DFT results

orthorhombic ordered Ta₁.₅Nb₀.₅O₅ in Pmm2, (001) plane strained biaxially by +1.5%, remaining dimensions unchanged | PBE | mean nearest-neighbour distance 1.957 Å | shortest bond length from Ta to its first coordination sphere 1.948 Å | longest Ta bond length in the first coordination shell 2.509 Å
WTaS₄, 2D form, lattice parameters set to TaWSe₄ values | PBE | mean nearest-neighbour distance 2.465 Å | vertical height h between the lowest and highest atoms 3.052 Å | mean S-site bond distance (CN = 3) 2.481 Å
1T-HfSe2 in P-3m1, +0.5% biaxial strain in the (0001) plane | vdW-DF2 | electron effective mass m* 0.61 m₀
rhombohedral ordered Si₀.₅Ge₀.₅ in R3̄m | GFN1-xTB (tight binding) | atomic volume 23.2 Å^3/atom